rhombohedral thallium zinc vanadium oxide (TlZnVO$_4$) [R3, no. 146] / DFT (r2SCAN) / heat of formation -2.0 eV atom⁻¹
BaPd2Sb2 [I4/mmm], no spin / DFT (r2SCAN) / heat of formation -0.9 eV atom⁻¹
Ba2AuBi [Cmcm] / DFT (r2SCAN) / heat of formation -0.9 eV atom⁻¹
LiCrTiO4 [Imma] / r2SCAN+U / heat of formation -2.8 eV atom⁻¹
RbScCl3 [P63/mmc] / DFT (r2SCAN) / heat of formation -2.3 eV atom⁻¹
ThNbSCl7 [P-1] / r2SCAN+rVV10 / heat of formation -2.0 eV atom⁻¹
monoclinic Li$_2$MnNiO$_8$Ti$_2$ [C2/m, no. 12] / r2SCAN+U / heat of formation -2.5 eV atom⁻¹
rhombohedral Ca$_2$P$_2$TeZn$_2$ [R-3m, no. 166] / r2SCAN+rVV10 / heat of formation -1.1 eV atom⁻¹
monoclinic BO$_6$RbSi$_2$ [Cc, no. 9] / DFT (PBE) / heat of formation -2.6 eV atom⁻¹
hexagonal Th-Sc-Ni compound Th$_6$ScNi$_3$ [P6$_3$mc, no. 186] / DFT-LDA / heat of formation -0.3 eV atom⁻¹
orthorhombic Ta-Ni-Pt compound TaNiPt [Pbcm, no. 57] / DFT (r2SCAN) / heat of formation -0.5 eV atom⁻¹
Ba3FeAuO4 [I4/mcm] / DFT (r2SCAN) / heat of formation -2.0 eV atom⁻¹
orthorhombic Sr-Ni-Pt compound SrNiPt [Imma, no. 74] / DFT (r2SCAN) / heat of formation -0.5 eV atom⁻¹
trigonal Bi$_2$S$_6$Sr$_5$Te$_2$ [P-3m1, no. 164] / r2SCAN+rVV10 / heat of formation -1.8 eV atom⁻¹
rhombohedral I$_3$RbSb$_2$Sr$_4$ [R-3m, no. 166] / DFT (r2SCAN) / heat of formation -1.6 eV atom⁻¹
orthorhombic SiTe$_3$Zn [C222, no. 21] / vdW-DF3-opt2 / heat of formation -0.1 eV atom⁻¹
orthorhombic scandium germanide (ScGe) [Cmcm, no. 63] / DFT (r2SCAN) / heat of formation -0.9 eV atom⁻¹
tetragonal U-Ni-Bi compound U$_2$Ni$_2$Bi [P4/mbm, no. 127] / DFT (r2SCAN) / heat of formation -0.2 eV atom⁻¹
rhombohedral Ge$_7$Li$_4$O$_{16}$ [R-3m, no. 166] / DFT (r2SCAN) / heat of formation -1.9 eV atom⁻¹
Cu3TiSe3I [R3m] / DFT (PBE) / heat of formation -0.6 eV atom⁻¹
tetragonal Rb-Tl-Sn compound Rb$_2$TlSn$_4$ [I4mm, no. 107] / DFT (PBE) / heat of formation -0.2 eV atom⁻¹
Ni(OH)2 [P-3m1] / hybrid DFT (HSE06) / heat of formation -1.2 eV atom⁻¹ [observed: formation enthalpy = -529.7 kJ/mol, or -1.098 eV/atom (298 K)]
orthorhombic titanium chloride (TiCl$_3$) [Cmcm, no. 63] / DFT (PBE) / heat of formation -1.6 eV atom⁻¹ [observed: TiCl3 (phase not stated): formation enthalpy = -172.3 kcal/mol, or -1.868 eV/atom (298 K, reduction equilibria)]
orthorhombic barium cadmium selenide (BaCdSe$_2$) [Pnma, no. 62] / r2SCAN+rVV10 / heat of formation -1.6 eV atom⁻¹